perturbation theory (r2SCAN) run on B4Mg in Pnma, temperature: 300, bands: hse06, carriers: electrons, doping: 19 finished: clamped-ion permittivity ε∞ used for AMSET transport calculations = 10.6
perturbation theory (r2SCAN) run on InSe4Tl3 in I-42m, temperature: 600, bands: hse06, carriers: electrons, doping: 19 finished: clamped-ion permittivity ε∞ used for AMSET transport calculations = 9.5
perturbation theory (r2SCAN) run on GaGe2SbTe6 in P1 finished: clamped-ion permittivity ε∞ used for AMSET transport calculations = 13.4
perturbation theory (r2SCAN) run on MgSn4Te5 in I4/m, temperature: 600, bands: hse06, carriers: holes, doping: 19 finished: clamped-ion permittivity ε∞ used for AMSET transport calculations = 35.4
perturbation theory (r2SCAN) run on ZrI2 in P63/mmc, temperature: 600, bands: hse06, carriers: holes, doping: 19 finished: clamped-ion permittivity ε∞ used for AMSET transport calculations = 11.5
perturbation theory (r2SCAN) run on ordered AuIn0.5Ga0.5Te2 in I222, temperature: 600, bands: hse06, carriers: holes, doping: 19 finished: clamped-ion permittivity ε∞ used for AMSET transport calculations = 8.9
perturbation theory (r2SCAN) run on Ba3C4N2 in P21/c, temperature: 900, bands: hse06, carriers: electrons, doping: 19 finished: clamped-ion permittivity ε∞ used for AMSET transport calculations = 4.8
perturbation theory (r2SCAN) run on Bi6O12W in R-3, temperature: 900, bands: hse06, carriers: electrons, doping: 19 finished: clamped-ion permittivity ε∞ used for AMSET transport calculations = 6.0
perturbation theory (r2SCAN) run on GaAlO3 in R-3, temperature: 300, bands: hse06, carriers: electrons, doping: 19 finished: clamped-ion permittivity ε∞ used for AMSET transport calculations = 3.5
perturbation theory (r2SCAN) run on Nb2SiTe4 in P2_1/c, temperature: 600, bands: hse06, carriers: electrons, doping: 19 finished: clamped-ion permittivity ε∞ used for AMSET transport calculations = 16.3
perturbation theory (r2SCAN) run on KSbSn in P6_3mc, temperature: 600, bands: hse06, carriers: electrons, doping: 19 finished: clamped-ion permittivity ε∞ used for AMSET transport calculations = 9.9
perturbation theory (r2SCAN) run on In2Te3S2 in C2/m, temperature: 300, bands: hse06, carriers: electrons, doping: 19 finished: clamped-ion permittivity ε∞ used for AMSET transport calculations = 10.3
perturbation theory (r2SCAN) run on CsInSb4 in Pnma, temperature: 600, bands: hse06, carriers: electrons, doping: 19 finished: clamped-ion permittivity ε∞ used for AMSET transport calculations = 10.2
perturbation theory (r2SCAN) run on Ga2PdTe4 in I4/m, temperature: 600, bands: hse06, carriers: electrons, doping: 19 finished: clamped-ion permittivity ε∞ used for AMSET transport calculations = 11.5
perturbation theory (r2SCAN) run on MgTe3Zn in Pnma, temperature: 600, bands: hse06, carriers: electrons, doping: 19 finished: clamped-ion permittivity ε∞ used for AMSET transport calculations = 8.7
perturbation theory (r2SCAN) run on ordered KGa0.5Al0.5Sn2 in Cc, temperature: 600, bands: hse06, carriers: holes, doping: 19 finished: clamped-ion permittivity ε∞ used for AMSET transport calculations = 18.8